Simulation summary

## δ-WN (P-6m2), +2% (10-10) biaxial strain
HSE results
calculated band gap: 0.00 eV